We ran r2SCAN+rVV10 on a surface Si atom (bonded to 3 Co, and to O of the adsorbate; 0.3 Å above the adsorbate-free surface's top heavy atom) beside intact adsorbed RuO4 on clean CoSi₂(111) with the surface stacking sequence Si/Co/Si (adsorbed at a surface density of 0.91 × 10¹⁴ per cm²) (remark: partly dissociated, with a bond stretched by over 18%; may be in another magnetic state; at best metastable, as a reacted form is lower; a bond of the surface opens) and found that its minimum bond distance r_min(Si–Co) is 2.30 Å, its distance from Si to its farthest bonded Co neighbor is 2.40 Å and its Si–O bond length to the adsorbate is 1.63 Å.